Calculated properties

With DFT-PBE, we obtain for ordered Ge0.5Si5.5C (R3m) (-1.2% biaxial strain in the (0001) plane) a mean density of states in a window of roughly ±0.4 eV centred on E_F of 0.109 states/eV per atom. Calculations on CrTaAs2Cl2 (P-6m2) with rev-vdW-DF2 yield a mean density of states in a window of roughly ±0.4 eV centred on E_F of 0.378 states/eV per atom. Calculations on ordered ZrGe0.5Si0.5Se4 (Pmmm) with revPBE yield a mean density of states in a window of roughly ±0.4 eV centred on E_F of 0.388 states/eV per atom. Calculations on NbW2Mo3S6Se6 (P-62m) (+3% uniaxial strain along [0001]) with GFN1-xTB (tight binding) yield a mean density of states in a window of roughly ±0.4 eV centred on E_F of 0.295 states/eV per atom, a total energy per atom referenced to zero strain of 3.393 meV/atom and a uniaxial stress (tension positive) of 1.872 GPa. With revTPSS, we obtain for Sn4C9Si3 (P3m1) (at 8 GPa) a mean density of states in a window of roughly ±0.4 eV centred on E_F of 0.177 states/eV per atom. With TPSS, we obtain for ordered Sn0.25Si1.25Ge0.5C (P3m1) (-1.5% biaxial strain in the (10-10) plane) a mean density of states in a window of roughly ±0.4 eV centred on E_F of 0.144 states/eV per atom. With DFT-PBEsol, we obtain for TiSn3S4Te4 (C2/m) a mean density of states in a window of roughly ±0.4 eV centred on E_F of 0.397 states/eV per atom. With DFT-PBEsol, we obtain for MnFe2 (C2/m) (+2.4% uniaxial strain along [001]) a mean density of states in a window of roughly ±0.4 eV centred on E_F of 1.128 states/eV per atom, a maximum local spin moment of 1.499 μB, a total energy per atom referenced to zero strain of 5.997 meV/atom and a uniaxial stress (tension positive) of 7.529 GPa. With AM05, we obtain for TiPtSe2Te2 (P3m1) (remark: doubtful: the average over energy may be far from the value at the Fermi level itself, and can even change the other way) a mean density of states in a window of roughly ±0.4 eV centred on E_F of 0.410 states/eV per atom. Calculations on SnGe (Cm) with DFT-PBE yield a mean density of states in a window of roughly ±0.4 eV centred on E_F of 0.155 states/eV per atom. Calculations on PbGe2WO8 (Cmm2) (on the lattice of SnGe2WO8) with DFT-PBEsol yield a mean density of states in a window of roughly ±0.4 eV centred on E_F of 0.232 states/eV per atom. Calculations on Ruddlesden–Popper Sr2FeO3F with DFT (r2SCAN) (remark: doubtful) yield a mean density of states in a window of roughly ±0.4 eV centred on E_F of 0.121 states/eV per atom and a spin polarization ratio near the Fermi energy of -45.75 %. With optB88-vdW, we obtain for W2MoReS8 (P-6m2) a mean density of states in a window of roughly ±0.4 eV centred on E_F of 0.282 states/eV per atom. With LDA (VWN), we obtain for ZrTa2C3 (P-3m1) a mean density of states in a window of roughly ±0.4 eV centred on E_F of 0.287 states/eV per atom. Calculations on ordered W0.5Mo0.5Ge0.5Si1.5 (P4mm) with PBE+SOC yield a mean density of states in a window of roughly ±0.4 eV centred on E_F of 0.156 states/eV per atom. Calculations on PtNi3Ge4 (P21/m) with DFT-PBE yield a mean density of states in a window of roughly ±0.4 eV centred on E_F of 0.342 states/eV per atom. With rev-vdW-DF2+U, we obtain for TiV3O8 (Cmmm) a mean density of states in a window of roughly ±0.4 eV centred on E_F of 0.437 states/eV per atom, a spin polarization ratio near the Fermi energy of 100 % and a maximum local spin moment of 1.200 μB. Calculations on FeTe (iron monotelluride) (Cmme) (+2.4% biaxial strain in the (001) plane) with rev-vdW-DF2 yield a mean density of states in a window of roughly ±0.4 eV centred on E_F of 0.829 states/eV per atom, a maximum local spin moment of 1.893 μB, a total energy per atom referenced to zero strain of 6.642 meV/atom and a direction-averaged in-plane stress σ_ip (positive for tension) of 1.919 GPa. In the lab, unstrained FeTe (P4/nmm) shows an ordered moment of 2 μB (for Fe, approximate value, slight excess Fe, neutron diffraction). With rev-vdW-DF2, we obtain for AlP2N3 (C2/m) (+1% biaxial strain in the (001) plane) a mean density of states in a window of roughly ±0.4 eV centred on E_F of 0.149 states/eV per atom, a total energy per atom referenced to zero strain of 0.520 meV/atom and a direction-averaged in-plane stress σ_ip (positive for tension) of 0.916 GPa. Calculations on VTa2NbO8 (Cmmm) (-2% biaxial strain in the (010) plane) with rSCAN yield a mean density of states in a window of roughly ±0.4 eV centred on E_F of 0.345 states/eV per atom, a spin polarization ratio near the Fermi energy of 39.83 % and a maximum local spin moment of 2.131 μB. Calculations on CdNi2O4 (Fd-3m) with DFT-PBEsol yield a mean density of states in a window of roughly ±0.4 eV centred on E_F of 0.544 states/eV per atom, a spin polarization ratio near the Fermi energy of 69.38 % and a maximum local spin moment of 0.723 μB. With DFT (LDA), we obtain for MoReS2Te2 (Pm) (at 4 GPa) (remark: doubtful: the average over energy may be far from the value at the Fermi level itself, and can even change the other way) a mean density of states in a window of roughly ±0.4 eV centred on E_F of 0.235 states/eV per atom. With DFT-PBEsol, we obtain for W2Ni3Si (P63/mmc) (-1.5% uniaxial strain along [0001], other dimensions held) a mean density of states in a window of roughly ±0.4 eV centred on E_F of 0.942 states/eV per atom. With vdW-DF2, we obtain for LiCu2F5 (Cmcm) (+2.4% uniaxial strain along [001]) a mean density of states in a window of roughly ±0.4 eV centred on E_F of 0.682 states/eV per atom and a maximum local spin moment of 0.001 μB.